Computed values

Formula & Case & Method & Remark & Isotropic ⁶⁷Zn hyperfine coupling constant [MHz] & ⁶⁷Zn hyperfine principal value (smallest in magnitude) [MHz] & ⁶⁷Zn hyperfine coupling Ayy (intermediate-magnitude principal value) [MHz] & Principal ⁶⁷Zn hyperfine coupling constant of largest magnitude [MHz] \\
\hline
a-InGaZnO4 at a low density of 5.24 g/cm³ & Zn atom (neighbours O at 1.87, 1.88 and 1.90 Å; nearest metal Ga at 2.83 Å; 2.78 Å from the defect) at an O vacancy holding one H (charge 0; as H on metal; the missing O was bonded to 2 Ga and 1 Zn; nearest metals Ga at 2.1 Å, Ga at 2.5 Å, Zn at 2.7 Å, Ga at 3.4 Å and In at 3.4 Å) & HSE06 on r²SCAN geometries & not checked against measurements; a learned potential made the glass; the isotropic part lacks core polarization; this form is never the stable one in HSE06 & -2.6 & -2.2 & -2.7 & -2.9 \\
indium zinc oxide (amorphous, 1 In per 5 Zn) & Zn atom (neighbours O at 1.95, 1.97, 2.06 and 2.16 Å; nearest metal Zn at 2.55 Å; 3.5 Å from the defect) at an O vacancy holding one H (charge 0; as H on metal; the missing O was bonded to 1 In and 3 Zn; nearest metals Zn at 1.7 Å, Zn at 2.0 Å, Zn at 2.2 Å, In at 2.7 Å and Zn at 3.2 Å) & r²SCAN & not checked against measurements; a learned potential made the glass; the isotropic part lacks core polarization & 23.0 & 17.1 & 22.2 & 29.6 \\